First-principles data

* SiI3CH2CHCH2* dissociation to SiI2CH2CHCH2* + I* on the CoSi2(110) surface exposing both Co and Si: rev-vdW-DF2 dTS(Si-I), breaking bond 2.56 angstrom, rigid-slab imaginary frequency at the first-order saddle point, given as a positive number 52 cm^-1, Q_ads^TS (Bader, net) -1.19 e, ΔE_ZPE‡ for the forward reaction -0.03 eV